{"compound": "AuRh3Zr4", "space_group": "Imm2, No. 44", "method": "r²SCAN", "remark": "metallic, and in good metals electrons carry most of the heat", "ratio of bulk to shear moduli (K/G)": 4.41, "vl [km/s]": 4.62, "shear sound velocity [km/s]": 1.93, "Debye sound velocity vD [km/s]": 2.18, "θ_Debye [K]": 245, "minimum lattice thermal conductivity [W m⁻¹ K⁻¹]": 0.67}